With DFT-r2SCAN, we obtain for a neutral Ga vacancy in rhombohedral perovskite LaGaO3 (30-atom simulation cell) a mean outward relaxation of the nearest neighbours around the defect of 0.048 Å and a maximum displacement of a host atom from its unrelaxed position of 0.164 Å.
Calculations on a neutral C vacancy in MgCo6GaC2 (Fm-3m) (40-atom cell) with DFT-r2SCAN yield a mean outward relaxation of the nearest neighbours around the defect of -0.062 Å and a maximum displacement of a host atom from its unrelaxed position of 0.062 Å.
With DFT-r2SCAN, we obtain for a neutral O vacancy in tetragonal NiCo2O4 (I4_1/amd) (28-atom simulation cell) a mean outward relaxation of the nearest neighbours around the defect of -0.101 Å and a maximum displacement of a host atom from its unrelaxed position of 0.239 Å.
Calculations on a neutral S vacancy (5-fold site) in tetragonal La6YS8 (I4/mmm) (30-atom simulation cell) with DFT-r2SCAN yield a mean outward relaxation of the nearest neighbours around the defect of 0.025 Å and a maximum displacement of a host atom from its unrelaxed position of 0.044 Å.
Calculations on a neutral Ni antisite on the vanadium site in tetragonal LaVNiP2 (I-4m2) (25-atom simulation cell) with DFT-PBEsol yield a mean outward relaxation of the nearest neighbours around the defect of -0.046 Å and a maximum displacement of a host atom from its unrelaxed position of 0.073 Å.
With r2SCAN+D3(BJ), we obtain for a neutral Cl vacancy (1-fold site) in orthorhombic OsCl4 (Cmmm) (30-atom simulation cell) a mean outward relaxation of the nearest neighbours around the defect of 0.237 Å and a maximum displacement of a host atom from its unrelaxed position of 0.237 Å.
With DFT-r2SCAN, we obtain for a neutral Sc vacancy in trigonal Sc3PtZn3Si2 (P31m) (27-atom simulation cell) a mean outward relaxation of the nearest neighbours around the defect of -0.024 Å and a maximum displacement of a host atom from its unrelaxed position of 0.099 Å.
Calculations on a neutral Fe vacancy in tetragonal FeCo2 (P4/mmm) (24-atom simulation cell) with DFT-r2SCAN yield a mean outward relaxation of the nearest neighbours around the defect of -0.015 Å and a maximum displacement of a host atom from its unrelaxed position of 0.059 Å.